First-principles data

MgCu₂GeTe₄ [I4̄2m] by HSE06 -> calculated energy gap between occupied and unoccupied states 0.976 eV
Sr₂Cu [Pnma] by PBEsol -> density of states within about 0.4 eV of the Fermi energy 0.841 states/eV per atom
Zn₇Al [P6̄m2], substitutional Hg on the Zn site (site 3 of 3), 1/21 substitution by HISS -> density of states within about 0.4 eV of the Fermi energy 0.171 states/eV per atom
FeAl6Si2 [P-62m], (10-10) surface, 17.3 Å film by HSE06 (remark: doubtful: it includes the strain energy of another functional's geometry) -> surface energy γ 0.85 J/m2
PdZn5, (010) film, about 12 Å thick, with In for the outermost Zn by r2SCAN -> work function 3.90 eV
Na₂Li₂HfO₄ [P1̄] by PBEsol (remark: doubtful: it relaxed to a cell whose proportions differ from the given one's by over 8%) -> median energy of optical excitations 8.325 eV
VMoSb₄ [Cm], substitutional As on the Sb site (next to 2 Mo, 3 Sb and 1 V), 1/24 substitution by r2SCAN -> energy of substitution -0.41 eV
ordered InP₀.₈₇₅Sb₀.₁₂₅ [R3m] by r2SCAN -> cell parameter a 4.230 angstrom, unit cell dimension c 83.16 angstrom
Y₂Pd₆B [R3̄m], (0001) surface plane, 18.5 Å slab by r2SCAN -> surface energy γ 1.36 J/m2
CuBO₂ [I4̄2d] by HSE06 -> formation energy -1.59 eV atom⁻¹
AuZn [P2₁3], (001) surface plane, 7.5 Å slab by HISS+SOC (remark: doubtful) -> density of states within about 0.2 eV of the Fermi energy 0.242 states/eV per atom
Sr₂RhGa₆ [P3̄m1], (101̄0) surface plane, 10.4 Å slab by r2SCAN -> density of states within about 0.2 eV of the Fermi energy 0.428 states/eV per atom
β-silver gallium oxide, (010) surface plane, 3.5 Å slab by EV93 -> E_vac − E_CBM 4.06 eV
Sc₄PdIn₃ [P4/mmm] by r2SCAN -> average volume per atom 21.3 A^3/atom
Ga₃AlAs₂Sb₂ [C2], neutral vacancy on the As sublattice (next to 2 Al and 2 Ga), 48-atom supercell, elemental reference states by PBEsol (remark: doubtful: it includes the strain energy of another functional's geometry) -> formation energy 3.00 eV
PdNi₅ [P3̄m1], (101̄0) surface plane, 6.6 Å slab by vdW-DF2 -> work function 4.88 eV